Simulation summary

Ga3LaMg9 (No. 2)
functional: SG4
electronic DOS in a window of about ±0.4 eV centered on the Fermi energy: 0.405 states/eV per atom

Pd13Cu3 (Amm2), neutral Pd-on-Cu antisite (next to 2 Cu and 10 Pd), 32-atom cell
functional: DFT-HSE06
electronic DOS in a window of about ±0.4 eV centered on the Fermi energy: 1.009 states/eV per atom

HfPd5Zn (P4/mmm), neutral Hf vacancy, 28-atom cell
functional: rVV10+SOC
electronic DOS in a window of about ±0.4 eV centered on the Fermi energy: 0.756 states/eV per atom

AsLa2Se (No. 123), neutral point defect V(As), 32-atom supercell
functional: DFT-HSE06
remark: doubtful: the average over energy may be far from the value at the Fermi level itself, and can even change the other way
electronic DOS in a window of about ±0.4 eV centered on the Fermi energy: 0.366 states/eV per atom

W2TiSi2C5 (P3m1), Ga substituting for Si (site 2 of 2), 1 in 8
functional: DFT-HSE06
electronic DOS in a window of about ±0.4 eV centered on the Fermi energy: 0.261 states/eV per atom

ordered Sn0.4Si0.2Ge0.4 (No. 8), point defect P(Ge) (next to 1 Ge, 1 Si and 2 Sn), x_P = 12.5%
functional: DFT-PBEsol
electronic DOS in a window of about ±0.4 eV centered on the Fermi energy: 0.245 states/eV per atom

AlMn5Ta4 (No. 123)
functional: DFT-PBEsol
electronic DOS in a window of about ±0.4 eV centered on the Fermi energy: 0.733 states/eV per atom
spin polarization near the Fermi level: -33.90 %
maximum local spin moment: 0.761 Bohr magnetons

BiLa2O2 (No. 139), point defect Lu(Bi), substituted fraction x = 1/5
functional: SCAN+rVV10
remark: doubtful: a missing or small moment may come from starting with too little spin, or none
electronic DOS in a window of about ±0.4 eV centered on the Fermi energy: 0.205 states/eV per atom

HfS2Se2Ta (No. 12)
functional: r²SCAN+D3(BJ)
electronic DOS in a window of about ±0.4 eV centered on the Fermi energy: 0.360 states/eV per atom

RhPdZnGa (P4mm), neutral Rh-on-Pd antisite, 32-atom cell
functional: DFT-PBEsol
electronic DOS in a window of about ±0.4 eV centered on the Fermi energy: 0.311 states/eV per atom

BiPd8Pt2 (No. 12)
functional: DFT-HSE06
electronic DOS in a window of about ±0.4 eV centered on the Fermi energy: 0.815 states/eV per atom

Pd2SeS3 (P21), Te substituting for Se, 1 in 4
functional: DFT (LDA)
electronic DOS in a window of about ±0.4 eV centered on the Fermi energy: 0.179 states/eV per atom

NbNi7 (No. 187), point defect Au(Ni) (site 3 of 3), substituted fraction x = 1/21
functional: DFT-HSE06
electronic DOS in a window of about ±0.4 eV centered on the Fermi energy: 0.586 states/eV per atom

Ba2Ga4Ge3Zn (No. 115)
functional: DFT-HSE06
electronic DOS in a window of about ±0.4 eV centered on the Fermi energy: 0.234 states/eV per atom

LaMg2Si2 (No. 139), neutral point defect V(Mg), 25-atom supercell
functional: DFT-PBEsol
electronic DOS in a window of about ±0.4 eV centered on the Fermi energy: 0.498 states/eV per atom

C3CrTaTi (No. 8)
functional: DFT-r2SCAN
remark: doubtful
electronic DOS in a window of about ±0.4 eV centered on the Fermi energy: 0.228 states/eV per atom
maximum local spin moment: 2.072 Bohr magnetons

Co5RuTa2 (No. 65), point defect Ni(Ru), substituted fraction x = 1/4
functional: MS-B86bl
electronic DOS in a window of about ±0.4 eV centered on the Fermi energy: 0.798 states/eV per atom

Ag4BaMg2 (No. 139), neutral point defect Mg(Ag), 28-atom supercell
functional: DFT-r2SCAN
electronic DOS in a window of about ±0.4 eV centered on the Fermi energy: 0.384 states/eV per atom

BaBi2Zn2 (No. 139), neutral point defect V(Bi), 25-atom supercell
functional: r²SCAN+SOC
electronic DOS in a window of about ±0.4 eV centered on the Fermi energy: 0.266 states/eV per atom

MoSi5C6 (P3m1), neutral Si vacancy (site 1 of 5), 48-atom cell
functional: DFT-PBEsol
electronic DOS in a window of about ±0.4 eV centered on the Fermi energy: 0.218 states/eV per atom

Mo3Ni (No. 223), point defect Pd(Ni), substituted fraction x = 1/8
functional: DFT-HSE06
electronic DOS in a window of about ±0.4 eV centered on the Fermi energy: 0.751 states/eV per atom

2H-AgNiO2 (P63/mmc), Cd substituting for Ag, 1 in 8
functional: DFT-HSE06
electronic DOS in a window of about ±0.4 eV centered on the Fermi energy: 0.183 states/eV per atom
spin polarization near the Fermi level: 99.72 %
net spin magnetic moment per cell: 9 Bohr magnetons
maximum local spin moment: 1.376 Bohr magnetons

Ti5VPd3 (Fmm2)
functional: DFT-r2SCAN
electronic DOS in a window of about ±0.4 eV centered on the Fermi energy: 0.860 states/eV per atom
mixing energy relative to Ti2Pd and V2Pd in the I4/mmm structure: 6.996 meV per atom

ordered SnS1.5Te0.5 (No. 156), point defect Se(S) (site 3 of 6), substituted fraction x = 1/18
functional: vdW-DF2
electronic DOS in a window of about ±0.4 eV centered on the Fermi energy: 0.248 states/eV per atom